First-principles data

The (001) face of B₂C₂Mg (space group No. 57) was studied in RPBE, where its RPBE ΔE_ads(*C) equals 3.83 eV.

Within r2SCAN+rVV10, NaPrTe2 (space group R-3m) is found to have a modulus of rigidity of 20 GPa and an E of 49 GPa.

The (101) face of La-Tm-Ru compound La₂Tm₃Ru₂ (space group No. 2) was studied in GGA-PBEsol, where its specific surface energy equals 1.06 J m⁻².

the La-Tl compound La₂Tl (space group No. 194) (NM calculation) was studied in r²SCAN, where its density equals 8.15 g/cc, its crystal binding energy relative to isolated atoms equals 3.72 eV per atom and its density of states at the Fermi level equals 1.414 per eV per atom.

Within HSE06, as a correction to r2SCAN+rVV10, the (100) face of Li₂CO₃·H₂O (space group No. 14) is found to have an IP_HSE06 of 4.93 eV and an E_vac − EC (HSE06) of -2.53 eV.

CsLiO (space group Cmce) was studied in HSE06, where its computed minimum direct energy gap equals 2.43 eV, its computed Eg (with SOC) equals 2.41 eV, its density equals 3.66 g/cc and its decomposition energy (negative if stable) equals 23 meV/atom.

NaLaTa2O7 (space group Imma) was studied in HSE06, where its computed minimum direct energy gap equals 3.29 eV.

Ag₂₀Bi₂F₃₂RhTh (space group No. 121) was studied in r²SCAN, where its formation energy from the elements equals -1.64 eV per atom.

Within r²SCAN, the (110) surface of Zr4BN (space group P4122) is found to have an electron work function of 3.61 eV.

Within r²SCAN, Ba6Ag5 (space group Immm) is found to have a cell volume per atom of 37.0 Å³ per atom.

As₂MnO₄ (space group No. 5) was studied in r2SCAN+U, where its K0 equals 24 GPa.

Within r²SCAN, silver copper iodide (AgCu₃I₄) (space group No. 31) is found to have a computed E_gap of 1.57 eV.

Within r²SCAN, magnesium manganese gold telluride (MgMnAuTe₆) (space group No. 29) is found to have a K0 of 44 GPa.

The (013) face of AgInS₂Se₂Sn (space group No. 74) was studied in r²SCAN, where its specific surface energy equals 0.40 J m⁻².

The (001) face of samarium osmium silicide (SmOs₂Si₂) (space group No. 139) (another cut of the same face) was studied in r²SCAN, where its specific surface energy equals 1.70 J m⁻².

Within r²SCAN, AcNO₂Zr (space group No. 62) is found to have an ε∞ (r2SCAN) of 6.15.

Within HSE06+D3, Ge4Se7F2 (space group C2) is found to have a cell volume per atom of 24.6 Å³ per atom.

Within r2SCAN+rVV10, the (10-1) face of Ge₃K₂Sr₁₄Te₉ (space group No. 3) is found to have an ionization potential (IP) of 3.28 eV.

Within r²SCAN, HgF₂·H₂O (space group No. 14) is found to have a formation energy from the elements of -1.31 eV per atom.

Within r²SCAN, the (100) face of In₈MoP₁₆Sn₃Zn₄ (space group No. 115) is found to have a specific surface energy of 0.76 J m⁻².

layered lithium chromite was studied in r2SCAN+U, where its modulus of rigidity equals 87 GPa and its E equals 216 GPa.

LaNi2As2 (space group Pnma) was studied in r²SCAN, where its cell volume per atom equals 17.9 Å³ per atom.

Within r²SCAN, TiHg2 (space group P63/mmc) (no spin) is found to have a cell volume per atom of 20.1 Å³ per atom.

Within r²SCAN, the (112) surface of YNi4Zn2 (space group I4/mmm) is found to have a r2SCAN E_ads(NH₃, molecular) of -1.03 eV.

Within r²SCAN, chromium tantalum sulfide (Cr₃Ta₉S₁₆) (space group No. 164) is found to have a K0 of 106 GPa.

barium hexagallate (space group No. 186) was studied in HSE06, where its net magnetic moment μ equals 0.00 Bohr magnetons per atom.

The (112) surface of Pd5PbAs (space group P4/mmm) was studied in RPBE, where its RPBE ΔE_ads(*O) equals 1.68 eV, its ΔE_ads(OH) at the RPBE level equals 0.53 eV and its RPBE-calculated ΔE_ads(O) − ΔE_ads(OH) equals 1.14 eV.

Co₇Cs₁₆Li₁₆O₃₂P (space group No. 1) was studied in r2SCAN+U (remark: the magnetic order is undecided), where its highest magnetic moment on any atom equals 2.95 μB, its magnetization equals 0.04 T and its energy change from FM to the most stable non-FM ordering equals -5 meV per magnetic atom.

Within r2SCAN+rVV10, the (001) face of chromium manganese silicide (CrMnSi₂) (space group No. 4) is found to have a specific surface energy of 2.26 J m⁻².

The (01-12) surface of SrPbIn2Ge8N14 (space group P3) was studied in r²SCAN (remark: may be polar), where its specific surface energy equals 1.70 J m⁻².

BiHf₂LuPt₃Sn₂ (space group No. 44) was studied in r²SCAN, where its cell volume per atom equals 22.2 Å³ per atom.

Within r2SCAN+U, KNi2AlO6 (space group R-3) is found to have a computed minimum direct energy gap of 2.22 eV.